Q: What does GGA-PBEsol give for CGa$_{2}$Nb$_{2}$ (R$\bar{3}$m, No. 166)?
A: The room-temperature resistivity is 53.6 μΩ cm.

Task: estimate the r²SCAN result for CaNi3Zn2 (Cmmm).
Answer: room-temperature resistivity 13.1 μΩ cm